DFT results

compound & space group & theory & result \\
\hline
RhSbS & Pca2_1, no. 29 & DFT-r2SCAN & mean atoms-in-molecules (AIM) charge on Rh -0.08 e; mean atoms-in-molecules (AIM) charge on Sb 0.72 e; mean atoms-in-molecules (AIM) charge on S -0.64 e \\
CrMnLaCaO6 & Pc, no. 7 & r2SCAN+U & mean atoms-in-molecules (AIM) charge on Ca 1.61 e; mean atoms-in-molecules (AIM) charge on La 2.16 e; mean atoms-in-molecules (AIM) charge on Mn 2.01 e; mean atoms-in-molecules (AIM) charge on Cr 1.87 e; mean atoms-in-molecules (AIM) charge on O -1.27 e \\
CoFe2 & C2/m, no. 12 & DFT-r2SCAN & mean atoms-in-molecules (AIM) charge on Fe 0.10 e; mean atoms-in-molecules (AIM) charge on Co -0.19 e \\
Cs4HgP2S8 & P-1 & r2SCAN+rVV10 & mean atoms-in-molecules (AIM) charge on Cs 0.82 e; mean atoms-in-molecules (AIM) charge on Hg 0.55 e; mean atoms-in-molecules (AIM) charge on P 1.63 e; mean atoms-in-molecules (AIM) charge on S -0.89 e \\
Ag3K4Cl10 & I4/mmm, no. 139 & r2SCAN+rVV10 & mean atoms-in-molecules (AIM) charge on K 0.89 e; mean atoms-in-molecules (AIM) charge on Ag 0.83 e; mean atoms-in-molecules (AIM) charge on Cl -0.61 e \\
CaAgP3O9 & P-1 & DFT-r2SCAN & mean atoms-in-molecules (AIM) charge on Ag 0.75 e; mean atoms-in-molecules (AIM) charge on Ca 1.69 e; mean atoms-in-molecules (AIM) charge on P 3.87 e; mean atoms-in-molecules (AIM) charge on O -1.56 e \\
CdOH & C2/m, no. 12 & r2SCAN+rVV10 & mean atoms-in-molecules (AIM) charge on Cd 0.68 e; mean atoms-in-molecules (AIM) charge on O -1.24 e; mean atoms-in-molecules (AIM) charge on H 0.55 e \\
KCN4HO5 & Cc & DFT-r2SCAN & mean atoms-in-molecules (AIM) charge on K 0.90 e; mean atoms-in-molecules (AIM) charge on C 1.93 e; mean atoms-in-molecules (AIM) charge on N -0.01 e; mean atoms-in-molecules (AIM) charge on H 0.53 e; mean atoms-in-molecules (AIM) charge on O -0.66 e \\
Mo4AlRb5O16 & P1, no. 1 & DFT-r2SCAN & mean atoms-in-molecules (AIM) charge on Rb 0.89 e; mean atoms-in-molecules (AIM) charge on Al 2.58 e; mean atoms-in-molecules (AIM) charge on Mo 2.69 e; mean atoms-in-molecules (AIM) charge on O -1.11 e \\
Tl6I3ClF2 & C2/m, no. 12 & r2SCAN+rVV10 & mean atoms-in-molecules (AIM) charge on Tl 0.68 e; mean atoms-in-molecules (AIM) charge on I -0.56 e; mean atoms-in-molecules (AIM) charge on Cl -0.72 e; mean atoms-in-molecules (AIM) charge on F -0.83 e \\
Fe2(NH3)10OCl4·8NH3 & P-1, no. 2 & r2SCAN+U+rVV10 & mean atoms-in-molecules (AIM) charge on Fe 1.83 e; mean atoms-in-molecules (AIM) charge on O -1.13 e; mean atoms-in-molecules (AIM) charge on N -1.20 e; mean atoms-in-molecules (AIM) charge on H 0.41 e; mean atoms-in-molecules (AIM) charge on Cl -0.78 e \\
CsRb2F3 & Immm & DFT-r2SCAN & mean atoms-in-molecules (AIM) charge on Cs 0.89 e; mean atoms-in-molecules (AIM) charge on Rb 0.88 e; mean atoms-in-molecules (AIM) charge on F -0.89 e \\
Pt2BiTe2 & P6_3/mmc, no. 194 & r2SCAN+rVV10 & mean atoms-in-molecules (AIM) charge on Bi 0.76 e; mean atoms-in-molecules (AIM) charge on Pt -0.60 e; mean atoms-in-molecules (AIM) charge on Te 0.22 e \\
Fr4CdBi2 & R-3m & r2SCAN+rVV10 & mean atoms-in-molecules (AIM) charge on Fr 0.67 e; mean atoms-in-molecules (AIM) charge on Cd -0.17 e; mean atoms-in-molecules (AIM) charge on Bi -1.25 e \\
Al5Ni4V & P4/mmm, no. 123 & DFT-r2SCAN & mean atoms-in-molecules (AIM) charge on V 0.22 e; mean atoms-in-molecules (AIM) charge on Ni -1.96 e; mean atoms-in-molecules (AIM) charge on Al 1.52 e \\
ZrFe2Sr3O9 & P-3m1, no. 164 & r2SCAN+U & mean atoms-in-molecules (AIM) charge on Sr 1.63 e; mean atoms-in-molecules (AIM) charge on Fe 1.98 e; mean atoms-in-molecules (AIM) charge on Zr 2.59 e; mean atoms-in-molecules (AIM) charge on O -1.27 e \\
AlIn2Zr & I-4m2, no. 119 & DFT-r2SCAN & mean atoms-in-molecules (AIM) charge on Zr 1.13 e; mean atoms-in-molecules (AIM) charge on In -0.57 e; mean atoms-in-molecules (AIM) charge on Al 0.02 e \\
Ni2HfSn & P63/mmc & DFT-r2SCAN & mean atoms-in-molecules (AIM) charge on Ni -0.82 e; mean atoms-in-molecules (AIM) charge on Hf 1.66 e; mean atoms-in-molecules (AIM) charge on Sn -0.03 e \\
Hf5Si3N & P6_3/mcm, no. 193 & DFT-r2SCAN & mean atoms-in-molecules (AIM) charge on Hf 1.45 e; mean atoms-in-molecules (AIM) charge on Si -1.80 e; mean atoms-in-molecules (AIM) charge on N -1.84 e \\
PdFe2Sc6 & Immm, no. 71 & DFT-r2SCAN & mean atoms-in-molecules (AIM) charge on Sc 1.13 e; mean atoms-in-molecules (AIM) charge on Fe -2.02 e; mean atoms-in-molecules (AIM) charge on Pd -2.74 e \\
Cu2Mo(NH3)4(CN)8 & Fdd2, no. 43 & r2SCAN+rVV10 & mean atoms-in-molecules (AIM) charge on Cu 1.20 e; mean atoms-in-molecules (AIM) charge on Mo 1.87 e; mean atoms-in-molecules (AIM) charge on C 0.83 e; mean atoms-in-molecules (AIM) charge on N -1.34 e; mean atoms-in-molecules (AIM) charge on H 0.43 e \\
Ca2Ni & Cmcm & DFT-r2SCAN & mean atoms-in-molecules (AIM) charge on Ca 0.71 e; mean atoms-in-molecules (AIM) charge on Ni -1.42 e \\
FeNbSi & Pnma, no. 62 & DFT-r2SCAN & mean atoms-in-molecules (AIM) charge on Nb 1.04 e; mean atoms-in-molecules (AIM) charge on Fe -0.09 e; mean atoms-in-molecules (AIM) charge on Si -0.95 e \\
InNb6Sb & Pm-3, no. 200 & DFT-r2SCAN & mean atoms-in-molecules (AIM) charge on Nb 0.32 e; mean atoms-in-molecules (AIM) charge on In -0.78 e; mean atoms-in-molecules (AIM) charge on Sb -1.15 e \\